formula	space group	system	functional	remark	E_form [eV]
Zn3Cd3SSe5	P3m1	neutral Se vacancy (VSe) (site 3 of 5), 36-atom supercell, referenced to the pure elements	MACE-MPA-0 (machine-learned potential)	-	2.5
Ga2NiPtSr	P4/nmm	neutral Ni vacancy (VNi), 30-atom supercell, referenced to the pure elements	GGA-PBEsol	-	0.5
K2N2O5	P1	neutral O vacancy (VO) (site 5 of 5), 54-atom supercell, referenced to the pure elements	r²SCAN	-	2.6
InAl2BP4	Pm	neutral P vacancy (site 4 of 4), 32-atom cell, from the pure elements	HSE	doubtful: it includes the strain energy of another functional's geometry	2.2
In3Al3P4Sb2	P1	neutral P vacancy (site 3 of 4), 48-atom cell, from the pure elements	HSE	doubtful: it includes the strain energy of another functional's geometry	3.5
AgCuSnTe3	P21/m	neutral Cu vacancy, 24-atom cell, from the pure elements	GGA-PBEsol	-	0.4
PtTi3Se6	R-3	neutral Se vacancy (VSe), 30-atom supercell, referenced to the pure elements	r²SCAN	-	2.5
Ga12PdY4	Im-3m	neutral N in an interstitial position (N_i), 34-atom supercell, referenced to the pure elements	r²SCAN	doubtful	0.6